Zn<sub>2</sub>AuMg in I-4m2 / r2SCAN / electronic density of states near the Fermi level (within about 0.2 eV) 0.231 states/eV per atom / mean carrier speed at the Fermi energy 11.43 10⁵ m/s
InAuSb in F-43m / r2SCAN / electronic density of states near the Fermi level (within about 0.2 eV) 0.533 states/eV per atom / mean carrier speed at the Fermi energy 8.262 10⁵ m/s
Sn<sub>4</sub>InCu<sub>2</sub>Au in P-3m1 / BEEF-vdW / electronic density of states near the Fermi level (within about 0.2 eV) 0.437 states/eV per atom
Pd5Au4Ag2 in P-1, (010) surface, 14.5 Å film / r²SCAN+SOC / electronic density of states near the Fermi level (within about 0.2 eV) 0.529 states/eV per atom
Ni3Sb in I4/mmm, (100) surface, 3.7 Å film / HISS / electronic density of states near the Fermi level (within about 0.2 eV) 0.352 states/eV per atom
Cr<sub>3</sub>WV<sub>2</sub> in Cmmm, (1 0 0) surface plane, 8.3 Å thick / HSEsol / electronic density of states near the Fermi level (within about 0.2 eV) 0.666 states/eV per atom
Al<sub>3</sub>Pd<sub>4</sub>Zr in R-3m / rev-vdW-DF2 / electronic density of states near the Fermi level (within about 0.2 eV) 0.575 states/eV per atom
Pt<sub>4</sub>Mo<sub>5</sub> in I4/mmm, (1 1 0) surface plane, 17.7 Å thick / r²SCAN+SOC / electronic density of states near the Fermi level (within about 0.2 eV) 0.859 states/eV per atom
CoYSi in P4/nmm / BEEF-vdW / electronic density of states near the Fermi level (within about 0.2 eV) 0.753 states/eV per atom
GaCuMn in P6<sub>3</sub>/mmc / LDA / electronic density of states near the Fermi level (within about 0.2 eV) 0.662 states/eV per atom / spin polarization near the Fermi level -36.21 % / largest atomic spin magnetic moment 2.856 μB
Cu<sub>4</sub>NiIr in P4/mmm, (1 0 1) surface plane, 10.1 Å thick / HSE03 / electronic density of states near the Fermi level (within about 0.2 eV) 0.522 states/eV per atom
Co<sub>3</sub>Ti in R-3m, (0001) surface plane, 12.3 Å thick / PBEsol (remark: doubtful) / electronic density of states near the Fermi level (within about 0.2 eV) 1.264 states/eV per atom / spin polarization near the Fermi level -46.16 % / largest atomic spin magnetic moment 1.308 μB
CuAg<sub>9</sub> in C2/m, (1 0 0) surface plane, 9.9 Å thick / HSE06 / electronic density of states near the Fermi level (within about 0.2 eV) 0.224 states/eV per atom
AuHf<sub>6</sub>As<sub>2</sub> in P-62m, (10-10) surface plane, 19.3 Å thick / HSE06 / electronic density of states near the Fermi level (within about 0.2 eV) 0.580 states/eV per atom
Ba3LaAg4 in P4/mmm, (110) surface, 8.3 Å film / r2SCAN / electronic density of states near the Fermi level (within about 0.2 eV) 0.972 states/eV per atom
Fe<sub>3</sub>Ge in Pm-3m, (1 1 1) surface plane, 8.3 Å thick / PBEsol / electronic density of states near the Fermi level (within about 0.2 eV) 0.689 states/eV per atom / spin polarization near the Fermi level -48.74 % / largest atomic spin magnetic moment 2.263 μB
Zn<sub>4</sub>Ir<sub>2</sub>Ca in I4/mmm, (1 0 1) surface plane, 8.2 Å thick / r2SCAN / electronic density of states near the Fermi level (within about 0.2 eV) 0.555 states/eV per atom
Sn<sub>3</sub>Au<sub>2</sub> in P6<sub>3</sub>/mmc, (0001) surface plane, 13.1 Å thick / SG4 (remark: doubtful) / electronic density of states near the Fermi level (within about 0.2 eV) 0.530 states/eV per atom
CoV, (110) film, about 10 Å thick / r2SCAN / electronic density of states near the Fermi level (within about 0.2 eV) 0.907 states/eV per atom / spin polarization near the Fermi level 55.93 % / largest atomic spin magnetic moment 1.470 μB
Ni<sub>3</sub>Mo in P6<sub>3</sub>/mmc, (10-10) surface plane, 13.0 Å thick / BEEF-vdW / electronic density of states near the Fermi level (within about 0.2 eV) 0.986 states/eV per atom
Hf<sub>4</sub>GeC<sub>2</sub>Bi in P-6m2 / PBEsol / electronic density of states near the Fermi level (within about 0.2 eV) 0.415 states/eV per atom / Voigt–Reuss–Hill shear modulus 82.99 GPa / VRH Young's modulus 209.4 GPa / C<sub>11</sub> 247.0 GPa / C<sub>12</sub> 84.60 GPa / C<sub>13</sub> 103.0 GPa
AlRh<sub>5</sub> in P4/mmm / MS-PBEl / electronic density of states near the Fermi level (within about 0.2 eV) 1.038 states/eV per atom
CsCl-type CoZr / r2SCAN (remark: not the ground state) / electronic density of states near the Fermi level (within about 0.2 eV) 0.549 states/eV per atom / mean carrier speed at the Fermi energy 5.285 10⁵ m/s / spin polarization near the Fermi level 57.39 % / largest atomic spin magnetic moment 1.480 μB
CeAl2Ge2 in P-3m1 / LDA / electronic density of states near the Fermi level (within about 0.2 eV) 2.023 states/eV per atom / spin polarization near the Fermi level 68.75 % / largest atomic spin magnetic moment 0.692 μB